InAl₃As₂P₂ (P3m1), ε_[112̄0] = -1.5%, uniaxial | HSE | volume 22.7 Å³ per atom
InGaB₂P₄ (P1) | HSE | calculated band-gap energy 0.98 eV
Ta3NbN4 (Imm2), -0.5% biaxial strain in the (010) plane | PET-OMat-S (machine-learned potential) | E_strained − E_unstrained 1.274 meV/atom | average in-plane stress (σxx + σyy)/2 (tensile > 0) -3.803 GPa
RhAu₄ (Immm) | SevenNet-l3i5 (machine-learned potential) | volume 17.3 Å³ per atom